Computed values

r²SCAN predicts that a neutral Cu interstitial in AgIn5S4Se4 (space group P-42m) (28-atom cell) has a computed maximum gap around the Fermi energy of 0.339 eV and a computed gap between the highest occupied and lowest unoccupied levels of 0.000 eV.

PET-OMAD-S (machine-learned potential) gives ZnAgPdCa (space group R3m) (remark: without LO-TO splitting) a highest Γ-point phonon frequency of 207 cm^-1.

HISS predicts that Ti2V3C4 (space group C2/m) has a computed energy gap of 0.00 eV.

PET-OMat-S (machine-learned potential) predicts that Au3Ag3Ga (space group P63/m) has a formation energy per atom of -0.07 eV per atom.

MACE-MPA-0 (machine-learned potential) gives Sc substituting for Ru in Ru2B3 (space group P63/mmc) (1 in 16) a substitution energy E_sub of 0.19 eV.

GGA-PBEsol predicts that AgBaO2 (space group Cmmm) (remark: doubtful: it relaxed to a cell whose proportions differ from the given one's by over 8%) has a cell volume per atom of 16.3 Å^3/atom.

HSE predicts that ordered Sb2Se0.5Te2.5 (space group Imm2) has a computed energy gap of 0.00 eV.

HSE predicts that a (010)-oriented surface of SnRuSe (space group P2_1/c) (9.4 Å slab) has a computed energy gap of 0.00 eV.

HSE predicts that a (001)-oriented surface of Pd4Cr (space group I4/m) (5.8 Å slab) (remark: not the ground state) has a computed energy gap of 0.00 eV.

GGA-PBEsol gives Al8Cu2PtNiEu4 (space group Cm) a density of states N(E) averaged over approximately EF ± 0.4 eV of 2.042 states/eV per atom, a spin polarization around the Fermi energy of 76.44 %, a largest atomic spin magnetic moment of 6.723 μ_B and a ΔH_mix relative to Eu2PtCuAl4 (Amm2) and Eu2NiCuAl4 (Amm2) of 0.807 meV per atom.

r²SCAN gives V6AuSi (space group Pm-3) a density of states N(E) averaged over approximately EF ± 0.4 eV of 1.018 states/eV per atom, a spin polarization around the Fermi energy of -1.15 % and a largest atomic spin magnetic moment of 0.420 μ_B.

GGA-PBEsol gives Sb substituting for Bi (site 2 of 2) in BaBiO3 (space group P-1) (1 in 6) a density of states N(E) averaged over approximately EF ± 0.4 eV of 0.041 states/eV per atom.

r²SCAN predicts that the (110) surface of W2MoGe3Si3 (space group I4mm) (6.9 Å film) has a computed energy gap of 0.00 eV.

GGA-PBEsol predicts that the point defect Vac_Sc^{×} in Sc2SbBi (space group R-3m) (28-atom cell, chemical potentials of the pure elements) has a defect formation enthalpy ΔHf of 3.36 eV.

HSE gives a (11-20)-oriented surface of ordered Hf0.5Zr0.5Cu3 (space group R-3) (3.7 Å slab) (remark: doubtful: it includes the strain energy of another functional's geometry) a γ_surf of 1.84 J m⁻².

DFT-LDA predicts that Au substituting for Ni in PtPd4Ni4 (space group I4/mmm) (1 in 12) has a density of states N(E) averaged over approximately EF ± 0.4 eV of 1.562 states/eV per atom, a spin polarization around the Fermi energy of -49.99 %, a M_tot per cell of 12.9 μ_B and a largest atomic spin magnetic moment of 0.808 μ_B.

GGA-PBEsol predicts that a neutral Ag-on-Zr antisite in ScZrIrAg (space group F-43m) (32-atom cell) has a density of states N(E) averaged over approximately EF ± 0.4 eV of 0.690 states/eV per atom.

GGA-PBEsol gives Zn2LaGeC (space group Cmcm) a density of states N(E) averaged over approximately EF ± 0.4 eV of 0.389 states/eV per atom.

r²SCAN gives the point defect Re_Al (4-fold site) in brownmillerite dicalcium aluminate (site fraction 1/8) (remark: doubtful) a computed maximum gap around the Fermi energy of 0.863 eV.

r²SCAN predicts that NiIr2O6 (space group P4_2/mnm) has an a-axis lattice constant of 4.456 angstrom, a c lattice constant of 9.283 angstrom, a mass per unit volume of 9.713 g/cm3, a mean nearest-neighbor separation of 1.925 angstrom and a min. internuclear distance of 1.918 angstrom.

r²SCAN predicts that Pd substituting for Ge (site 1 of 2) in ZrTiGe2O8 (space group P2) (1 in 4) has a substitution energy E_sub of 4.34 eV.

GGA-PBEsol predicts that RuCo2Ir12 (space group I4/m) (remark: doubtful: two programs disagree under PBEsol) has a total magnetic moment per atom of 0.15 Bohr magnetons per atom.

PET-OMat-S (machine-learned potential) predicts that Ba2SeH2 (space group P-3m1) has a lowest q = 0 optical phonon frequency ν_opt (minus sign if imaginary) of 68.07 cm^-1.

DSH predicts that a neutral Y-on-In antisite (site 1 of 2) in KYIn2I6 (space group R3) (30-atom cell) (remark: doubtful) has a computed maximum gap around the Fermi energy of 1.938 eV.